DFT results

Compound, Symmetry, Method, Result
Ti2Co3Zn2, R-3m, r²SCAN, ΔE_f -0.18 eV per atom
Ba2Ag8S7, Pmn21, r²SCAN, smallest sulfur–sulfur separation d_min 2.15 Å; Ag–S nearest-neighbor distance 2.44 Å; Ba–S nearest-neighbor distance 3.17 Å